{"formula": "Ba3ScAlO6", "sg": "I4mm", "xc": "SevenNet-l3i5 (machine-learned potential)", "configurational energy (Cmcm ordering taken as zero) [meV atom⁻¹]": 43.04}